{"compound": "Y2TeSe2", "space_group": "Immm", "method": "r²SCAN's bands fitted to HSE06's (with spin-orbit coupling)", "SOC-included HSE06 gap of the input bands [eV]": 1.76}
{"compound": "AlCo3Fe2", "space_group": "Cmmm", "method": "r²SCAN, from the optical spectrum", "Drude plasma frequency [eV]": 5.58}
{"compound": "SnNiTh", "space_group": "F-43m", "system": "(110) surface plane, spin-unpolarized", "method": "r2SCAN meta-GGA", "surface energy σ [J/m2]": 1.47}
{"compound": "Cd3BeS4", "space_group": "Pmn21", "method": "r2SCAN meta-GGA", "incompressibility [GPa]": 68}
{"compound": "K2ZnS2", "space_group": "Ibam", "system": "(130) surface", "method": "r2SCAN meta-GGA", "surface energy σ [J/m2]": 0.30}
{"compound": "Ba3Ta4O12", "space_group": "Im-3m", "system": "temperature: 300", "method": "Boltzmann equation in PET-MAD, on a structure that the potential relaxed and DFT didn't", "mean ratio of phonon linewidth to phonon frequency at 300 K from the Boltzmann equation with MLIP force constants [%]": 1.07, "wave-like tunneling fraction of κ_L at 300 K from the Boltzmann transport equation with a machine learning potential [%]": 6.21, "relative contribution of four-phonon processes to the scattering of heat-carrying modes at 300 K, from the Boltzmann transport equation with a machine-learned potential [%]": 6.0, "thermal-conductivity-weighted median phonon mean free path at 300 K from the BTE with a machine-learning interatomic potential [nm]": 36.8}
{"compound": "GaO", "space_group": "Imm2", "method": "r²SCANh", "calculated E_g^dir [eV]": 2.82, "calculated fundamental gap including spin–orbit effects [eV]": 2.82, "ρ_calc [g/cm3]": 4.68, "energy relative to the most stable decomposition products [meV per atom]": 37}
{"compound": "InHf3C2 MAX phase", "method": "the Boltzmann equation for a metal (on r²SCAN's electron-phonon coupling, with PBEsol's spin-orbit correction)", "electronic mean free path ℓ at T = 300 K from r²SCAN, with any spin–orbit coupling correction included [nm]": 12.8, "ρ_ph(300 K) from r2SCAN with any SOC correction [μΩ-cm]": 18.72, "r2SCAN resistivity of a square wire of width 8 nm at 300 K, including any spin-orbit correction [μΩ-cm]": 26.2, "electron momentum relaxation time at 300 K (Drude model) [fs]": 20.4, "resistivity along the most resistive direction divided by that along the least resistive (r²SCAN, any spin-orbit correction included)": 7.18, "electrical resistivity due to phonon scattering at 300 K in the direction of highest conductivity (r²SCAN plus any spin-orbit coupling correction) [μΩ-cm]": 13.35}